Simulation summary

[r²SCAN] orthorhombic CuS4SnV [Imma, #74]: normalized volume derivative of the magnetic moment, (V/M)(dM/dV) = 0.32, bulk modulus (K) = 85.6 GPa
[r²SCAN] cubic GdSn3 [Pm-3m, #221]: normalized volume derivative of the magnetic moment, (V/M)(dM/dV) = 0.04, bulk modulus (K) = 62.7 GPa
[r²SCAN] orthorhombic Ca2La [Cmcm, #63]: normalized volume derivative of the magnetic moment, (V/M)(dM/dV) = 0.51, bulk modulus (K) = 19.8 GPa
[r²SCAN] tetragonal Al2B2Co5Si [P4/mbm, #127]: normalized volume derivative of the magnetic moment, (V/M)(dM/dV) = 2.05, bulk modulus (K) = 242 GPa
[r²SCAN] cubic F12Pd4Sr [Im-3, #204]: normalized volume derivative of the magnetic moment, (V/M)(dM/dV) = -0.35, bulk modulus (K) = 36.9 GPa
[r²SCAN] tetragonal Fe4Ga [I4/m, #87]: normalized volume derivative of the magnetic moment, (V/M)(dM/dV) = 0.73, bulk modulus (K) = 148 GPa
[r²SCAN] Ac3ZnGe [C2/m]: normalized volume derivative of the magnetic moment, (V/M)(dM/dV) = 1.72, bulk modulus (K) = 37.5 GPa
[r²SCAN] Ti3VFe4 [P4/mmm]: normalized volume derivative of the magnetic moment, (V/M)(dM/dV) = 3.08, bulk modulus (K) = 106 GPa
[r²SCAN] tetragonal Al2CoFe2PtTi2 [P-4m2, #115]: normalized volume derivative of the magnetic moment, (V/M)(dM/dV) = 5.59, bulk modulus (K) = 145 GPa
[r²SCAN] hexagonal B2Gd3Ni7 [P63/mmc, #194]: normalized volume derivative of the magnetic moment, (V/M)(dM/dV) = 0.29, bulk modulus (K) = 143 GPa
[r2SCAN+U] triclinic Mn5O24P6Sn [P1, #1]: normalized volume derivative of the magnetic moment, (V/M)(dM/dV) = 0.20, bulk modulus (K) = 131 GPa
[r2SCAN+U] rhombohedral Cu3Fe2MgO8 [R-3m, #166]: normalized volume derivative of the magnetic moment, (V/M)(dM/dV) = 0.21, bulk modulus (K) = 189 GPa
[r²SCAN] Zr3TiCo8 [R3m]: normalized volume derivative of the magnetic moment, (V/M)(dM/dV) = 1.77, bulk modulus (K) = 168 GPa
[r²SCAN] PtRhO4 [Cmmm]: normalized volume derivative of the magnetic moment, (V/M)(dM/dV) = 2.02, bulk modulus (K) = 256 GPa
[r²SCAN] orthorhombic Al2HfMn [Cmcm, #63]: normalized volume derivative of the magnetic moment, (V/M)(dM/dV) = 1.00, bulk modulus (K) = 117 GPa
[r2SCAN+U] orthorhombic Nd2NiO4 [Cmce, #64] (remark: 4f moments left out): normalized volume derivative of the magnetic moment, (V/M)(dM/dV) = 0.09, bulk modulus (K) = 153 GPa
[r²SCAN] monoclinic FeSi2Tb2 [C2/m, #12] (remark: 4f moments left out): normalized volume derivative of the magnetic moment, (V/M)(dM/dV) = 0.97, bulk modulus (K) = 91.8 GPa
[r²SCAN] CrCo3As4 [Pm]: normalized volume derivative of the magnetic moment, (V/M)(dM/dV) = 2.16, bulk modulus (K) = 113 GPa
[r²SCAN] tetragonal Al5Ir4Ti [P4/mmm, #123]: normalized volume derivative of the magnetic moment, (V/M)(dM/dV) = 6.83, bulk modulus (K) = 192 GPa
[r²SCAN] hexagonal Al3MnSi2Zr3 [P-62m, #189]: normalized volume derivative of the magnetic moment, (V/M)(dM/dV) = 1.98, bulk modulus (K) = 127 GPa
[r²SCAN] Ti5NbBi2 [P-4m2]: normalized volume derivative of the magnetic moment, (V/M)(dM/dV) = 1.59, bulk modulus (K) = 115 GPa
[r²SCAN] orthorhombic Co11TiZr [Imm2, #44]: normalized volume derivative of the magnetic moment, (V/M)(dM/dV) = 0.72, bulk modulus (K) = 190 GPa
[r²SCAN] tetragonal Cu2GdLaO2S2 [P4mm, #99]: normalized volume derivative of the magnetic moment, (V/M)(dM/dV) = 0.01, bulk modulus (K) = 92.1 GPa
[r²SCAN] hexagonal CY2 [P63/mmc, #194]: normalized volume derivative of the magnetic moment, (V/M)(dM/dV) = 1.54, bulk modulus (K) = 55.8 GPa
[r2SCAN+U] tetragonal GaMgO4Ti [P4122, #91]: normalized volume derivative of the magnetic moment, (V/M)(dM/dV) = 0.25, bulk modulus (K) = 188 GPa
[r²SCAN] monoclinic CrN6Ti5 [C2/m, #12]: normalized volume derivative of the magnetic moment, (V/M)(dM/dV) = 0.67, bulk modulus (K) = 289 GPa
[r²SCAN] orthorhombic As2MoV [Pmc21, #26]: normalized volume derivative of the magnetic moment, (V/M)(dM/dV) = 4.31, bulk modulus (K) = 128 GPa
[r²SCAN] monoclinic Co5Fe2 [C2/m, #12]: normalized volume derivative of the magnetic moment, (V/M)(dM/dV) = 0.43, bulk modulus (K) = 198 GPa
[r²SCAN] monoclinic Fe3Ni7 [C2/m, #12]: normalized volume derivative of the magnetic moment, (V/M)(dM/dV) = 0.50, bulk modulus (K) = 205 GPa
[r²SCAN] monoclinic Te4V3 [C2/m, #12]: normalized volume derivative of the magnetic moment, (V/M)(dM/dV) = 0.18, bulk modulus (K) = 56.1 GPa
[r²SCAN] tetragonal NbRu4V3 [P4/mmm, #123]: normalized volume derivative of the magnetic moment, (V/M)(dM/dV) = 10.7, bulk modulus (K) = 250 GPa
[r²SCAN] hexagonal FeIn3Y2 [P63/mmc, #194]: normalized volume derivative of the magnetic moment, (V/M)(dM/dV) = 0.48, bulk modulus (K) = 72.4 GPa